Calculated properties

At the r²SCAN+rVV10 level, a surface Co atom (bonded to 9 Co, and to C and O of the adsorbate; 0.1 Å above the adsorbate-free surface's top heavy atom) beside intact adsorbed acetone on bare Co(0001) slab (coverage 1.19 per nm²) shows a minimum Co–Co bond length of 2.42 Å, a d_max(Co–Co) of 2.57 Å, a Co–C bond length to the adsorbate of 2.02 Å and a Co–O bond length to the adsorbate of 2.06 Å.